Computed values

zinc-blende Si0.5Ge0.5, nearest-neighbor C_Si–V_Si pair, an ordered alloy, charge +1, spin 1/2, about Cs symmetry, nucleus: Ge with 1 C at 2.07 Å and 2 Si at 2.47 Å, with the most spin by PBEsol on HSE06 geometries (remark: sensitive to the k-mesh) => local spin population from Voronoi analysis 0.235 electrons